## amorphous SiO2 with 4.1×10¹⁴ OH/cm², reaction Ru(tmm)(CO)3 → Ru(tmm)(CO)2* + CO (Ru(tmm)(CO)3 = tricarbonyl(trimethylenemethane)ruthenium) at a full inhibitor layer of CF3COOH (bound by CF3COOH + OH* → C2O2F3* + H2O; 3.4 per nm²), less one molecule per cell,, 1.45 nm² cell, gas at 10 Pa
transition-state theory on optB88-vdW//r²SCAN+rVV10 results
remark: not checked against measurements; an unconfirmed saddle; one patch of a glass that a learned potential made; the slab has a lower form; with estimated vibrations
log10 of the forward rate constant from the adsorbed state (s⁻¹) at 250 °C: -4.8

## amorphous Si3N4 with 4.3 NH2 and 4.3 NH per 100 Å² of surface, reaction N-H* + HfCl4 → N-HfCl3* + HCl at a full inhibitor layer of benzoic acid (bound by PhCOOH + NH2* → C7H5O2* + NH3; 4.3 per nm²), 1.16 nm² cell, gas at 10 Pa
transition-state theory on optB88-vdW//r²SCAN+rVV10 results
remark: not checked against measurements; from a constrained structure, not a true saddle; its edge-sharing tetrahedra may be unusually reactive; one patch of a glass that a learned potential made; the slab has a lower form; with estimated vibrations
log10 of the forward rate constant from the adsorbed state (s⁻¹) at 250 °C: -20.2

## amorphous Al2O3 with 7.2 OH per nm², reaction Mo(CO)6 → Mo(CO)5* + CO at a full inhibitor layer of butylphosphonic acid (bound by BuPO3H2 + OH* → PC4H10O3* + H2O; 5.4 per nm²), 1.11 nm² cell, gas at 10 Pa
transition-state theory on optB88-vdW//r²SCAN+rVV10 results
remark: not checked against measurements; a structure isn't fully relaxed; from a constrained structure, not a true saddle; one patch of a glass that a learned potential made; the reference layer relaxed to a lower form; the slab has a lower form; with estimated vibrations
log10 of the forward rate constant from the adsorbed state (s⁻¹) at 250 °C: -108.5

## amorphous HfO2 with 6.7×10¹⁴ OH/cm², reaction MoO2Cl2 → MoO2Cl* + Cl* at a full inhibitor layer of trimethoxy(propyl)silane (bound by Si(nPr)(OMe)3 + H* → SiC5H13O2* + CH4O; 2.5 per nm²), less one molecule per cell,, 1.19 nm² cell, gas at 10 Pa
transition-state theory on rev-vdW-DF2//r²SCAN+rVV10 results
remark: not checked against measurements; from a constrained structure, not a true saddle; one patch of a glass that a learned potential made; with estimated vibrations
log10 of the forward rate constant from the adsorbed state (s⁻¹) at 400 °C: 8.7